Simulation summary

When the reaction Ti(NH3)Cl4* → Ti(NH3)Cl3* + Cl* on N/Ti-terminated TiN(100) is calculated with harmonic transition-state theory on RPBE//rev-vdW-DF2, the log10 of the forward rate constant in s⁻¹ (200 °C) is 2.9, the log10 of the forward rate constant in s⁻¹ (300 °C) is 4.6 and the log10 of the forward rate constant in s⁻¹ (400 °C) is 5.7.
We ran HSE06 on r2SCAN geometries on a Ga atom (neighbours O at 1.82, 1.86, 1.86 and 1.87 Å; nearest metal Ga at 3.11 Å; 4.95 Å from the defect) at an O vacancy holding one H (charge 0; as H on metal; the missing O was bonded to 3 Ga; nearest metals Ga at 1.1 Å, Ga at 1.8 Å, Ga at 3.0 Å, Ga at 3.5 Å and Ga at 3.7 Å) in am-Ga2O3 (remark: a learned potential made the glass; this form is never the stable one in HSE06) and found that its net s spin on the atom (in its PAW sphere) is 0.001 electrons, its net p spin on the atom (in its PAW sphere) is 0.001 electrons and its net d spin on the atom (in its PAW sphere) is 0.000 electrons.
We ran transition-state theory on r2SCAN+rVV10 on one HF molecule in bridged organosilica glass (SiCOH) with 25% CH2 and 75% O bridges (simulated as Si32C16O48H32) (remark: not checked against measurements; the glass is a bond-switching model; may hold only below about 10^2 Pa; uncertain by an order of magnitude or more; a real film may be far more permeable) and found that its log10 of the permeability in mol/(m s Pa) (dilute gas, 25 °C, median over 5 cells) is -12.4.
We ran ωB97M-V//ωB97X-D3(BJ) on gaseous CHClBr (name: bromochloromethyl radical) and found that its adiabatic ionization energy is 8.12 eV.